DFT results

orthorhombic PtGe2 (Pnnm), (001) in-plane biaxial strain of -1% / PET-OMAD-S (machine-learned potential) (remark: without LO-TO splitting) / top optical phonon: 235 cm-1